{"compound": "Ni3RuB2", "space_group": "C2/m", "method": "r2SCAN meta-GGA", "nearest neighbours (B–B) [Å]": 1.88, "nearest neighbours (Ni–B) [Å]": 2.00, "nearest neighbours (Ru–B) [Å]": 2.22}
{"compound": "ErMoC2", "space_group": "Pnma", "method": "r2SCAN meta-GGA", "nearest neighbours (Mo–C) [Å]": 2.01, "nearest neighbours (Er–C) [Å]": 2.43}
{"compound": "NaLiPaBr₆", "space_group": "P3̄1c", "method": "r2SCAN+rVV10", "nearest neighbours (Li–Br) [Å]": 2.74, "nearest neighbours (Pa–Br) [Å]": 2.80, "nearest neighbours (Na–Br) [Å]": 2.95}
{"compound": "NbRuIrZn", "space_group": "F-43m", "method": "r2SCAN meta-GGA", "nearest neighbours (Nb–Ir) [Å]": 2.67, "nearest neighbours (Nb–Ru) [Å]": 2.67, "nearest neighbours (Ru–Zn) [Å]": 2.67}
{"compound": "Mn2CoAu", "space_group": "P4/mmm", "method": "r2SCAN meta-GGA", "nearest neighbours (Mn–Co) [Å]": 2.57, "nearest neighbours (Mn–Au) [Å]": 2.73}
{"compound": "Cu3P11", "space_group": "Cm", "method": "r2SCAN meta-GGA", "nearest neighbours (P–P) [Å]": 2.18, "nearest neighbours (Cu–P) [Å]": 2.25}
{"compound": "La₃ZrIn₁₂", "space_group": "P4/mmm", "method": "r2SCAN meta-GGA", "nearest neighbours (In–In) [Å]": 3.18, "nearest neighbours (Zr–In) [Å]": 3.18, "nearest neighbours (La–In) [Å]": 3.32}
{"compound": "C₁₀H₁₇N₃O₅S", "space_group": "P2₁", "method": "r2SCAN+rVV10", "nearest neighbours (C–S) [Å]": 1.71}
{"compound": "CaUO₂(SeO₃)₂", "space_group": "P1̄", "method": "r2SCAN meta-GGA", "nearest neighbours (Se–O) [Å]": 1.67, "nearest neighbours (U–O) [Å]": 1.78, "nearest neighbours (Ca–O) [Å]": 2.33}
{"compound": "NaCaVF₆", "space_group": "P4₂nm", "method": "r2SCAN+U", "nearest neighbours (V–F) [Å]": 1.93, "nearest neighbours (Ca–F) [Å]": 2.22, "nearest neighbours (Na–F) [Å]": 2.24}
{"compound": "Zr2NbZn", "space_group": "P4/mmm", "method": "r2SCAN meta-GGA", "nearest neighbours (Zr–Zn) [Å]": 2.93, "nearest neighbours (Zr–Nb) [Å]": 2.94}
{"compound": "Y₂Cu₃Zn₄", "space_group": "Fmmm", "method": "r2SCAN meta-GGA", "nearest neighbours (Cu–Cu) [Å]": 2.53, "nearest neighbours (Cu–Zn) [Å]": 2.58, "nearest neighbours (Y–Zn) [Å]": 2.97}